| compound | case | method | remark | result |
|---|---|---|---|---|
| low-k organosilicate glass (SiCOH) with a 1:3 CH3:Si ratio (Si30C10O55H30 supercell) | reaction Si-O + H2O → Si-OH + H-O of one molecule with one Si-O bond, for one 1.62 Å Si–O bond chosen for its low-energy transition state, attacked Si coordinated by 4 O, leaving O by 2 Si, Si–O–Si angle 122° | r2SCAN+rVV10 | barely checked against measurements; the glass is a bond-switching model; probably about 0.2 eV too low, to judge by coupled cluster on molecules | TS energy (relative to the isolated molecule and bare glass) 0.51 eV; barrier height from the molecule's lowest-energy configuration adjacent to the bond 0.93 eV |
| amorphous Si3N4 film surface with NH2 and NH site densities of 4.3 and 4.3 nm⁻², respectively | reaction N-H* + Mo(NMe2)4 → N-Mo(NMe2)3* + HNMe2 (Mo(NMe2)4 = tetrakis(dimethylamido)molybdenum) at a full inhibitor layer of acetic acid (bound by AcOH + NH2* → C2H3O2* + NH3; 4.3 per nm²), less one molecule per cell,, slab cell with a surface area of 1.16 nm² | optB88-vdW//r2SCAN+rVV10 | not checked against measurements; its edge-sharing tetrahedra may be unusually reactive; one patch of a glass that a learned potential made; the slab has a lower form | transition-state level, with the zero of energy at the separated reactants 0.65 eV; activation barrier from the adsorbed state 1.68 eV; ΔE‡ shift of the TS level by the inhibitor (inhibited − uninhibited, best site on each) 0.93 eV; E(separated products) − E(separated reactants) -0.30 eV |
| SiOₓ glass (x = 1.5, simulated as Si44O66) | reaction Si-Si + HF → Si-F + H-Si of one molecule with one Si-Si bond, at one 2.42 Å bond selected for low transition-state energy, attacked Si coordinated by 2 O and 2 Si, leaving Si by 2 O and 2 Si, its other bonds at 101°, 105° and 125° to the breaking bond | PBE0-D3(BJ) on r2SCAN+rVV10 geometries | barely checked against measurements; the glass is a bond-switching model; other bonds change too; probably about 0.2 eV too low, to judge by coupled cluster on molecules | TS energy (relative to the isolated molecule and bare glass) 0.89 eV; barrier height from the molecule's lowest-energy configuration adjacent to the bond 1.23 eV |
| clean Ru(0001) surface | reaction HfCp(NMe2)3 → C11H22HfN3* + H* (by C-H scission; HfCp(NMe2)3 = (cyclopentadienyl)tris(dimethylamido)hafnium) at a full inhibitor layer of diethyl sulfide (bound by Et2S → C2H5S* + C2H5*; 2.5 per nm²), less one molecule per cell,, slab cell with a surface area of 1.57 nm² | optB88-vdW//r2SCAN+rVV10 | not checked against measurements | transition-state level, with the zero of energy at the separated reactants -0.86 eV; activation barrier from the adsorbed state 0.78 eV; ΔE‡ shift of the TS level by the inhibitor (inhibited − uninhibited, best site on each) 1.31 eV; reaction energy from the separated reactants to the adsorbed products -1.57 eV |
| SiO2 (amorphous, dried, strained exposed Si, 1.4 free OH/nm²) | reaction HfCl4 → HfCl3* + Cl* at a full inhibitor layer of aniline (bound by aniline → C6H6N* + H*; 1.4 per nm²), slab cell with a surface area of 1.45 nm² | ωB97M-V//r2SCAN+rVV10 | not checked against measurements; an unconfirmed saddle; one patch of a glass that a learned potential made; the slab has a lower form | transition-state level, with the zero of energy at the separated reactants 0.02 eV; activation barrier from the adsorbed state 1.39 eV; ΔE‡ shift of the TS level by the inhibitor (inhibited − uninhibited, best site on each) 1.09 eV |
| amorphous Al2O3 surface with an OH density of 7.2 nm⁻² | reaction O-H* + MoO2Cl2 → O-MoO2Cl* + HCl at a full inhibitor layer of tris(dimethylamino)(methyl)silane (bound by SiMe(NMe2)3 + H* → SiC5H15N2* + C2H7N; 1.8 per nm²), slab cell with a surface area of 1.11 nm² | r2SCAN+rVV10 | not checked against measurements; one patch of a glass that a learned potential made; other bonds change too; the slab has a lower form | transition-state level, with the zero of energy at the separated reactants -0.14 eV; activation barrier from the adsorbed state 1.14 eV; reaction energy from the separated reactants to the adsorbed products -0.54 eV; E(separated products) − E(separated reactants) -0.17 eV |
| clean W(110) surface | reaction HfCl4 → HfCl3* + Cl* at a full inhibitor layer of trichloro(propyl)silane (bound by Si(nPr)Cl3 → SiC3H7* + 3 Cl*; 1.3 per nm²), less one molecule per cell,, slab cell with a surface area of 1.48 nm² | rev-vdW-DF2//r2SCAN+rVV10 | not checked against measurements | transition-state level, with the zero of energy at the separated reactants -2.47 eV; activation barrier from the adsorbed state 0.26 eV; ΔE‡ shift of the TS level by the inhibitor (inhibited − uninhibited, best site on each) 0.15 eV; reaction energy from the separated reactants to the adsorbed products -2.77 eV |
| bare TiN(100) | reaction Ru(PhEt)(Et-chd) → Ru(PhEt)* + Et-chd* (Ru(PhEt)(Et-chd) = (1-ethyl-1,4-cyclohexadiene)(ethylbenzene)ruthenium) at a full inhibitor layer of 3-hexyne (bound by hexyne → C6H9* + ½ H2; 2.8 per nm²), 1.78 nm² cell | optB88-vdW//r2SCAN+rVV10 | not checked against measurements; from a constrained structure, not a true saddle | transition-state level, with the zero of energy at the separated reactants 3.19 eV; activation barrier from the adsorbed state 4.25 eV; ΔE‡ shift of the TS level by the inhibitor (inhibited − uninhibited, best site on each) 3.21 eV |
| amorphous Hf2Si2O5N2 | reaction Si-O + H2O → Si-OH + H-O of one molecule with one Si-O bond, at one 1.64 Å bond picked for a low transition state, with the attacked Si bonded to 3 O and 1 N, and the leaving O to 1 Si and 2 Hf at angles of 90° and 138° to the bond | r2SCAN+rVV10 | barely checked against measurements; a learned potential made the glass; other bonds change too; probably about 0.2 eV too low, to judge by coupled cluster on molecules; the search is unsure in glasses with a metal; the attacked bond doesn't fully break | TS energy (relative to the isolated molecule and bare glass) -0.21 eV |
| organosilicate glass (SiCOH) with one methyl group to each Si (modelled as Si22C22O33H66) | reaction Si-CH3 + H2O → Si-OH + CH4 of one molecule with one Si-CH3 bond, at one 1.84 Å bond picked for a low transition state, with the attacked Si bonded to 3 O and 1 C, and the leaving C to 3 H and 1 Si at angles of 111°, 111° and 112° to the bond | rev-vdW-DF2 on r2SCAN+rVV10 geometries | barely checked against measurements; the glass is a bond-switching model; probably about 0.2 eV too low, to judge by coupled cluster on molecules | TS energy (relative to the isolated molecule and bare glass) 1.46 eV; barrier height from the molecule's lowest-energy configuration adjacent to the bond 1.83 eV |
| bare C54-phase TiSi2(001) | reaction RuCpEt(CO)2 → Ru(C5H5)Et(CO)* + CO* (RuCpEt(CO)2 = dicarbonyl(cyclopentadienyl)(ethyl)ruthenium), slab cell with a surface area of 1.57 nm² | optB88-vdW//r2SCAN+rVV10 | r2SCAN+rVV10 missed its lab check on barriers; a higher saddle may lie on the way; other bonds change too; the slab has a lower form | transition-state level, with the zero of energy at the separated reactants -2.33 eV |
| Ge(111) with a full layer of Cl, one on each top Ge atom | etch step (*Ge)3GeCl + Cl(g) → (*Ge)2GeCl2 + *Ge• (Cl• breaking the Ge-Ge back bond), A = 1.25 nm² per surface cell | rev-vdW-DF2//r2SCAN+rVV10 | r2SCAN+rVV10 missed its lab check on barriers; a barrierless path may exist; a lower path may exist; its electronic state is in doubt; semilocal DFT tends to lower or remove radicals' barriers; the saddle may be that of another motion; without the halogen atom's spin-orbit coupling | relative energy of the transition state, with the separated reactants as zero -0.72 eV |
| amorphous phosphosilicate with a 1:8 phosphorus-to-silicon atom ratio (represented by Si32P4O74) | reaction Si-O + H2O → Si-OH + H-O of one molecule with one Si-O bond, lowest value found among bonds of this type | rev-vdW-DF2 on r2SCAN+rVV10 geometries | barely checked against measurements; the glass is a bond-switching model; probably about 0.2 eV too low, to judge by coupled cluster on molecules | TS energy (relative to the isolated molecule and bare glass) 0.24 eV |
| amorphous HfO2 surface with an OH density of 6.7 nm⁻² | reaction [C2F3O2]* + Hf(NMe2)4 → NMe2* + [C2F3O2]Hf(NMe2)3* (Hf(NMe2)4 = tetrakis(dimethylamido)hafnium) at a full inhibitor layer of CF3COOH (bound by CF3COOH + OH* → C2O2F3* + H2O; 4.2 per nm²), less one molecule per cell,, slab cell with a surface area of 1.19 nm² | optB88-vdW//r2SCAN+rVV10 | not checked against measurements; from a constrained structure, not a true saddle; one patch of a glass that a learned potential made; the constraint may raise the top | transition-state level, with the zero of energy at the separated reactants -0.69 eV; activation barrier from the adsorbed state 0.50 eV |
| hydrogenated amorphous silicon carbonitride (SiCN:H) with 39% H (modelled as Si36N22C28H54) | reaction Si-C + H2 → Si-H + H-C of one molecule with one Si-C bond, at one 1.89 Å bond picked for a low product, with the attacked Si bonded to 1 H, 1 N and 2 C, and the leaving C to 1 H and 3 Si at angles of 90°, 110° and 146° to the bond | rev-vdW-DF2 on r2SCAN+rVV10 geometries | barely checked against measurements; the glass is a bond-switching model; probably about 0.2 eV too low, to judge by coupled cluster on molecules | TS energy (relative to the isolated molecule and bare glass) 2.20 eV; barrier height from the molecule's lowest-energy configuration adjacent to the bond 2.33 eV |
| clean Mo(110) surface | reaction MoCl5 → MoCl4* + Cl* at a full inhibitor layer of acetone (bound by acetone → C3H5O* + ½ H2; 4.6 per nm²), slab cell with a surface area of 1.54 nm² | rev-vdW-DF2//r2SCAN+rVV10 | not checked against measurements; from a constrained structure, not a true saddle; the inhibitors move aside, over an unknown barrier | transition-state level, with the zero of energy at the separated reactants -0.91 eV |
| amorphous TiO2 with 4.1 OH per nm² | reaction [C2H3O2]* + TiCl4 → Cl* + [C2H3O2]TiCl3* at a full inhibitor layer of acetic acid (bound by AcOH + OH* → C2H3O2* + H2O; 4.1 per nm²), less one molecule per cell,, 1.46 nm² cell | r2SCAN+rVV10 | not checked against measurements; one patch of a glass that a learned potential made | transition-state level, with the zero of energy at the separated reactants 0.28 eV; activation barrier from the adsorbed state 1.10 eV; reaction energy from the separated reactants to the adsorbed products -0.74 eV |
| bare Cu(111) | reaction Hf(NMe2)4 → C8H23HfN4* + H* (by C-H scission; Hf(NMe2)4 = tetrakis(dimethylamido)hafnium) at a full inhibitor layer of 1,2,4-triazole (bound by triazole → C2H2N3* + ½ H2; 5.4 per nm²), 1.48 nm² cell | optB88-vdW//r2SCAN+rVV10 | not checked against measurements; the inhibitors move aside, over an unknown barrier | transition-state level, with the zero of energy at the separated reactants -0.80 eV; activation barrier from the adsorbed state 1.40 eV; reaction energy from the separated reactants to the adsorbed products -2.12 eV |
| amorphous CaMgSi2O6 | reaction Ca-O + H2O → Ca-OH + H-O of one molecule with one Ca-O bond, at one 2.27 Å bond picked as typical, with the attacked Ca bonded to 6 O, and the leaving O to 1 Si and 2 Ca at angles of 117° and 135° to the bond | r2SCAN+rVV10 | barely checked against measurements; a learned potential made the glass; other bonds change too; probably about 0.2 eV too low, to judge by coupled cluster on molecules; the search is unsure in glasses with a metal; the attacked bond doesn't fully break | TS energy (relative to the isolated molecule and bare glass) 1.20 eV |
| SiO2 (amorphous, Si:OH = 6:1, model formula Si36O75H6) | reaction Si-OH + NH3 → Si-NH2 + H2O of one molecule with one Si-OH bond, at one Si–O–H site with a 114° angle, chosen for a low-energy product, scissile bond 1.62 Å, 4 O on the attacked Si, 1 H and 1 Si on the leaving O | PBE0-D3(BJ) on r2SCAN+rVV10 geometries | barely checked against measurements; the glass is a bond-switching model; probably about 0.2 eV too low, to judge by coupled cluster on molecules; the highest of 2 saddles | TS energy (relative to the isolated molecule and bare glass) 1.16 eV |
| OH/H-terminated Si(100)-(2×1) (one of each per dimer, all OH on the same side of the dimer row) | reaction O-H* + MoO2Cl2 → O-MoO2Cl* + HCl at a full inhibitor layer of (dimethylamino)trimethylsilane (bound by SiMe3(NMe2) + H* → SiC3H9* + C2H7N; 3.4 per nm²), less one molecule per cell,, slab cell with a surface area of 1.18 nm² | HSE06-D3(BJ)//r2SCAN+rVV10 | not checked against measurements; an unconfirmed saddle | transition-state level, with the zero of energy at the separated reactants -0.03 eV; activation barrier from the adsorbed state 0.90 eV; ΔE‡ shift of the TS level by the inhibitor (inhibited − uninhibited, best site on each) 0.26 eV |
| otherwise H-terminated 4H-SiC(0001) | reaction SiH2(g) + CH3* → CH2(SiH3)* (insertion in a surface bond) at a surface Si atom, with an H-terminated Si neighbour, 0.98 nm² supercell | r2SCAN+rVV10 | not checked against measurements; a structure isn't fully relaxed | ΔE‡ measured from the infinitely separated reactants 0.37 eV |
| (0001)-oriented wurtzite ZnO with a hydroxyl-terminated surface carrying 5.6 bridged OH groups/nm² | reaction O-H* + HfCl4 → O-HfCl3* + HCl, slab cell with a surface area of 1.08 nm² | optB88-vdW//r2SCAN+rVV10 | r2SCAN+rVV10 missed its lab check on barriers; other bonds change too; the polar slab has an unscreened field | transition-state level, with the zero of energy at the separated reactants -2.60 eV; largest on-path barrier, referenced to a local minimum along the path 1.36 eV |
| Si4O5N2 (amorphous) | reaction Si-N + H2O → Si-OH + H-N of one molecule with one Si-N bond, for one typical Si–N bond of length 1.73 Å, Si bound to 2 O and 2 N, departing N bound to 3 Si, Si–N–Si angles of 131° and 131° to this bond | PBE0-D3(BJ) on r2SCAN+rVV10 geometries | barely checked against measurements; a learned potential made the glass; probably about 0.2 eV too low, to judge by coupled cluster on molecules; the attacked bond doesn't fully break; a higher saddle may lie on the way | TS energy (relative to the isolated molecule and bare glass) 1.41 eV; barrier height from the molecule's lowest-energy configuration adjacent to the bond 2.01 eV |